Simulation summary

Crystal  Space group  Case  Method  Remark  Result
Pb6Sc7Hf8N12  No. 162  (0001) surface plane  r2SCAN  on (0001), next to Pb  kinetic barrier to dissociative adsorption of H2 gas with the r2SCAN meta-GGA 2.05 eV; E_FS(H2 dissociation, adjacent fragments, r²SCAN) 1.82 eV; E_TS for H2 dissociation in r2SCAN 2.05 eV
NaSbN2  No. 166  -  r2SCAN+rVV10  -  formation enthalpy -0.1 eV per atom
Zr2Se  Pnnm  (100) surface  r2SCAN+rVV10  -  WF 3.9 eV
Si2AsH4  No. 148  -  r2SCANh  -  calculated band gap E_g 4.9 eV